First-principles data

At the PET-MAD-S 1.6 (machine-learned potential) level, orthorhombic Ag₃Sn (remark: without LO-TO splitting) shows a highest-frequency Γ mode without LO–TO splitting of 151 cm⁻¹.

At the MACE-MPA-0 (machine-learned potential) level, Hf2N2Te in Immm (remark: without LO-TO splitting) shows a highest-frequency Γ mode without LO–TO splitting of 543 cm⁻¹.

According to MACE-MPA-0 (machine-learned potential), tetragonal Cu₃GaS₄ in I4̄2m, no. 121 (remark: without LO-TO splitting) has a highest-frequency Γ mode without LO–TO splitting of 310 cm⁻¹.

According to PBEsol, orthorhombic In₂Al₂NSb₃ in Pmm2, no. 25 (remark: without LO-TO splitting) has a highest-frequency Γ mode without LO–TO splitting of 364 cm⁻¹.